Calculations on hexagonal Mg2Cu3P in P63/mmc with hybrid DFT (HSE06) yield an average DOS within approximately ±0.4 eV of the Fermi level of 0.163 states/eV per atom.